Simulation summary

## BaPdAgSb2 (space group P4/nmm), neutral Ba vacancy, 30-atom cell
r²SCAN results
average outward displacement of the defect's nearest neighbors: -0.035 Å
largest displacement of a host atom: 0.088 Å

## ullmannite-type IrBiSe, (001) surface, 6.3 Å film
HSE results
VBM depth below vacuum: 4.97 eV

## monoclinic VRh (space group P2/m), (001) surface, 6.5 Å film
GGA-PBEsol results
work function: 4.85 eV

## monoclinic ordered In$_{0.375}$Ga$_{0.5}$Al$_{0.125}$Sb (space group Pm), neutral gallium-on-indium antisite defect (GaIn) (site 2 of 3), 32-atom cell, from the pure elements
GGA-PBEsol results
ΔE$_{f}$: -0.11 eV

## LaFeIrSi2 (space group I-4m2)
r²SCAN results
E$_{form}$: -0.79 eV/atom

## hexagonal ZnMoN$_{2}$ (space group P6$_{3}$mc), (11$\bar{2}$0) surface, 5.8 Å film
HSEsol results
remark: doubtful: it includes the strain energy of another functional's geometry
surface energy: 2.85 J/m2

## TiNiP (space group Pnma), (001) surface, 6.9 Å film
WC results
net spin moment: 0.16 μB per atom

## B2 PdAl (space group Pm$\bar{3}$m), silicon atom occupying a palladium lattice site (SiPd), 1 in 16
GGA-PBEsol results
density of states N(E) averaged over approximately E$_{F}$ ± 0.4 eV: 0.298 states/eV per atom